DFT results

PBEsol+D3(BJ) gives a neutral O vacancy (next to 1 Ga and 2 Si) in CuGaSi2O6 (R3) (40-atom cell) a calculated widest gap near the Fermi level of 0.941 eV and a calculated gap between filled and empty levels of 0.941 eV.

rev-vdW-DF2 predicts that Al6Ge5 (R-3c) has a calculated widest gap near the Fermi level of 0.401 eV and a calculated gap between filled and empty levels of 0.401 eV.